First-principles data

At the r2SCAN+U, averaged at 300 K level, Ac₂CoFeO₆ (Fm-3m) shows an average effective mass of holes of 3.56 m0.
At the r2SCAN+rVV10, averaged at 300 K level, Na₂O₃Te (P2₁/c) shows an average effective mass of holes of 1.16 m0.